PbAl$_{2}$S$_{4}$ [I422]; optB88-vdW; elastic Debye temperature: 273.8 K
Ba3Se2Te [P-3m1]; DFT (LDA); elastic Debye temperature: 205.0 K
InNbO4 [P2/c]; DFT-PBEsol; elastic Debye temperature: 469.8 K
Pd$_{2}$AgB [R3m]; DFT-PBEsol; elastic Debye temperature: 255.9 K
TiSiO$_{4}$ (titanium orthosilicate) [I$\bar{4}$m2]; DFT-PBEsol; elastic Debye temperature: 454.4 K
Rb3LuCl6 [R-3]; HISS; elastic Debye temperature: 138.6 K
ordered Zr$_{0.5}$Ti$_{0.5}$Si [P2$_{1}$/m]; SevenNet-l3i5 (machine-learned potential); elastic Debye temperature: 502.7 K
In2B2As3Sb [Cm]; PET-OMAD-S (machine-learned potential); elastic Debye temperature: 286.2 K
NaYBi2O6 [R3]; DFT-PBEsol; elastic Debye temperature: 337.8 K
TiTaNbIr [F$\bar{4}$3m]; DFT-PBEsol; elastic Debye temperature: 354.5 K
NiAgAl$_{2}$ [R3m]; DFT-PBEsol; elastic Debye temperature: 360.8 K
LaPdNiZn [R3m]; DFT-HSE06; elastic Debye temperature: 240.0 K